{"compound": "Ca₃Ti₂O₇(100) on a Ta₃N₅(110) substrate, coincidence cell 2", "method": "r²SCAN+rVV10", "work of separation [J/m²]": 1.38, "shortest distance across [Å]": 1.99, "interface dipole [eV]": -3.10}
{"compound": "I41/amd Sn(110) on Pm-3m SmRh(111)", "method": "r²SCAN+rVV10", "work of separation [J/m²]": 2.95, "shortest distance across [Å]": 2.62, "contact potential [eV]": 0.679}
{"compound": "P63/mmc CuScO2(11-22) on Pm-3m BaSnO3(100), fit 2", "method": "r²SCAN+rVV10", "work of separation [J/m²]": 2.22, "shortest distance across [Å]": 1.95, "interface dipole [eV]": -0.779}
{"compound": "I-4 Ni3P(101) on Fm-3m Cu(111), fit 2", "method": "r²SCAN+rVV10", "work of separation [J/m²]": 3.22, "shortest distance across [Å]": 2.25, "contact potential [eV]": 0.104}
{"compound": "P-3m1 Mg3Sb2(10-11) on I-42d CuInSe2(110)", "method": "r²SCAN+rVV10", "work of separation [J/m²]": 0.587, "shortest distance across [Å]": 2.51, "interface dipole [eV]": -1.33}
{"compound": "PbSe(100) on a KLaS₂(101̄4) substrate", "method": "r²SCAN+rVV10", "work of separation [J/m²]": 0.817, "shortest distance across [Å]": 2.90, "interface dipole [eV]": 1.08}
{"compound": "Pmc21 ScAlN2(100) [wurtzite (11-20)] on Pna21 ZnSiN2(120)", "method": "r²SCAN+rVV10", "work of separation [J/m²]": 2.13, "shortest distance across [Å]": 1.72, "interface dipole [eV]": -1.23}
{"compound": "MgO(100) on a NaF(100) substrate", "method": "r²SCAN+rVV10", "work of separation [J/m²]": 0.296, "shortest distance across [Å]": 2.53, "interface dipole [eV]": 0.563}
{"compound": "Ag(100) on a Ga₂Te₅(121) substrate", "method": "r²SCAN+rVV10", "remark": "this method failed a lab check: work of separation", "work of separation [J/m²]": 1.15}
{"compound": "Sb(0001)/W-terminated WC(0001) interface", "method": "r²SCAN+rVV10", "work of separation [J/m²]": 1.70, "work of adhesion (at most twice the metal's surface energy) [J/m²]": 0.601, "contact angle [degrees]": 0, "spacing [Å]": 2.42}
{"compound": "Cu(111) on an Au(111) substrate", "method": "r²SCAN+rVV10", "work of separation [J/m²]": 2.87, "shortest distance across [Å]": 2.50, "contact potential [eV]": -0.348}
{"compound": "polar orthorhombic ZrO₂(210) on a monoclinic HfZrO₄(102) [ferroelectric hafnia (210)] substrate, coincidence cell 3", "method": "r²SCAN+rVV10", "work of separation [J/m²]": 3.53, "shortest distance across [Å]": 2.11, "interface dipole [eV]": -0.0575}
{"compound": "Au(100) on a FeSi(100) substrate", "method": "r²SCAN+rVV10", "remark": "this method failed a lab check: work of separation", "work of separation [J/m²]": 2.72}
{"compound": "ZrNi₃(101̄0) on a hexagonal GaN(101̄0) substrate", "method": "r²SCAN+rVV10", "remark": "this method failed a lab check: work of separation", "work of separation [J/m²]": 3.13}
{"compound": "Fm-3m Al(111) on Fm-3m Cs2PbCl6(111)", "method": "r²SCAN+rVV10", "remark": "this method failed a lab check: work of separation", "work of separation [J/m²]": 1.36}
{"compound": "TiAl₃(001) on a KSmS₂(101̄4) substrate", "method": "r²SCAN+rVV10", "remark": "this method failed a lab check: work of separation", "work of separation [J/m²]": 0.971}